B2 FeRh (Pm$\bar{3}$m, #221), (110) facet, 12.8 Å thick | PBE | WF: 4.78 eV
rock-salt ZrC (Fm-3m), (001) surface, 9.4 Å film | PBEsol | WF: 4.04 eV; vs observed: ZrC (Fm-3m): work function = 3.8 eV
ScGe (Cmcm, #63), (010) facet, 10.0 Å thick | PBE | WF: 2.78 eV
VGeO$_{4}$ (Cmmm, #65), (010) facet, 6.4 Å thick | PBEsol | WF: 5.21 eV
CdO (Fm-3m), (110) surface, 6.8 Å film | LDA | WF: 5.04 eV
osbornite (TiN), (001) facet, 4.2 Å thick | PBE | WF: 2.49 eV; vs observed: TiN (Fm-3m): work function = 4.7 eV
PtSe$_{2}$, In$_{Pt}$ center in a sheet, with 14.3% indium | PBEsol | WF: 5.73 eV
TiS, (10-10) film, approx. thickness 8 Å, O instead of the outermost S | PBE | WF: 2.59 eV